Computed values

Compound & Space group & Case & Theory & Remark & ΔE$_{sub}$ [eV] \\
\hline
Ti$_{2}$NbB$_{4}$ & Immm & Sn replacing Nb (SnNb), substitution level 1/5 & SCAN & doubtful: it includes the strain energy of another functional's geometry & 6.15 \\